DFT results

AlNb2W3 (space group #123) by r2SCAN meta-GGA => lowest optical phonon frequency at Γ (imaginary shown as negative) 86.01 1/cm
MnCr2Te4 (space group #2) by GGA-PBEsol => density 6.968 g/cm^3, average nearest-neighbour interatomic distance 2.698 angstrom, lattice parameter a 3.954 angstrom, cell length b 6.811 angstrom, cell length c 7.082 angstrom, average first-shell bond length around the Te site 2.729 angstrom
MgCN2 (space group #166), under uniaxial strain of -1% in the [0001] direction by DD-r2SCANH => calculated band gap 6.67 eV
OsSi2 (space group #123) by r2SCAN meta-GGA => density 9.346 g/cm^3, average nearest-neighbour interatomic distance 2.383 angstrom, lattice parameter a 2.893 angstrom, cell length c 5.230 angstrom, average Os-site bond length (8 nearest neighbors) 2.511 angstrom; vs measured: OsSi2 (orthorhombic, Cmce): density 9.66 g/cm³ (X-ray density, X-ray diffraction)